Crystal & Symmetry & Case & Functional & Remark & Result \\
\hline
La$_3$Pb & Pm-3m, cubic & - & DFT (PBE) & doubtful & mean Fermi velocity 2.989 10⁵ m/s \\
Sb & P6$_3$/mmc, hexagonal & - & DFT (PBEsol) & - & mean Fermi velocity 10.61 10⁵ m/s \\
InBP2 & P-6m2 & - & rev-vdW-DF2 & - & mean Fermi velocity 3.048 10⁵ m/s \\
1T-Se$_2$Ti & - & -2% equibiaxial strain in (0001) & rev-vdW-DF2 & - & mean Fermi velocity 4.180 10⁵ m/s; energy relative to the unstrained cell 7.710 meV/atom; mean in-plane stress, positive in tension -2.658 GPa \\
AuSn$_3$ & Pm-3m, cubic & - & AM05 & - & mean Fermi velocity 9.374 10⁵ m/s \\
GePb3 & P-4m2 & at 2 GPa & PBE+D3(BJ) & doubtful & mean Fermi velocity 5.859 10⁵ m/s \\
hcp Pt & - & - & DFT (PBEsol) & - & mean Fermi velocity 3.653 10⁵ m/s \\
AgGaOS & P3m1, trigonal & - & DFT (PBE) & doubtful & mean Fermi velocity 2.526 10⁵ m/s \\
AuHg$_3$ & Pm-3m, cubic & - & DFT (PBEsol) & doubtful & mean Fermi velocity 10.10 10⁵ m/s \\
rock-salt NTi & Fm-3m, cubic & - & WC & doubtful & mean Fermi velocity 7.308 10⁵ m/s \\
Al$_2$Si & I4/mmm, tetragonal & - & LAK & doubtful & mean Fermi velocity 13.07 10⁵ m/s \\
NZr & P6$_3$/mmc, hexagonal & uniaxial strain ε = +1% along [0001] & DFT (PBEsol) & doubtful & mean Fermi velocity 4.739 10⁵ m/s \\
CuO$_2$Sn & P4mm, tetragonal & - & DFT-LDA & - & mean Fermi velocity 3.488 10⁵ m/s \\
MnCoPtNi & Pmmm & - & DFT (PBEsol) & - & mean Fermi velocity 2.422 10⁵ m/s; largest spin moment on one atom 2.862 μB \\
Pb$_2$Y & P6/mmm, hexagonal & - & DFT-LDA & - & mean Fermi velocity 6.014 10⁵ m/s \\
NiCu2 & I4/mmm & on the lattice of PtCu2 & DFT (PBE) & - & mean Fermi velocity 4.101 10⁵ m/s \\